Calculated properties

[DFT (r2SCAN)] Rb2RuCl4Br2 (No. 139), (100) slab, 7.1 Å film (remark: doubtful: the reference from which the result counts may be unsound): surface energy = 0.11 J/m2